When zirconium(IV) silicate (ZrSiO4) in I4_1/a (in the ZrGeO4 lattice) is calculated with AM05, the calculated smallest valence-to-conduction band gap at the same k-point is 3.952 eV.